## GaSe-prototype AlS (one layer) over a polar α-In2Se3-prototype Ga2S3 monolayer, 1×1 on 1×1 supercell, polar layer strained to match, its dipole pointing toward the GaSe-type AlS on its fourfold side
HSE06 on r²SCAN+rVV10 geometries results
remark: not checked against measurements
conduction band offset (GaSe-type AlS's edge minus the polar layer's): -0.896 eV
conduction band edge of GaSe-type AlS relative to the vacuum below the polar layer: -5.633 eV

## 2D heterojunction of monolayer GaSe and polar α-In2Se3-structured monolayer Al2Se3, 1×1 GaSe on the tetrahedral side of a 1×1 polar layer strained to match, P toward GaSe
r²SCAN+rVV10 results
remark: not checked against measurements
conduction band offset (GaSe's edge minus the polar layer's): -0.585 eV
conduction band edge of GaSe relative to the vacuum below the polar layer: -5.407 eV